Computed values

orthorhombic AsCo₂LaN(1 1 2) (Cmcm, No. 63) | PET-MAD, on structures that it relaxed and DFT didn't (remark: on (112), nearest to Co) | co-adsorption energy of neighbouring NH₃ fragments from a machine-learning interatomic potential at its own optimised geometries -0.84 eV
BaCuGeN (P4/nmm), (001) surface | PET-MAD, on structures that it relaxed and DFT didn't (remark: on (001), nearest to Ba and N) | co-adsorption energy of neighbouring NH₃ fragments from a machine-learning interatomic potential at its own optimised geometries -0.38 eV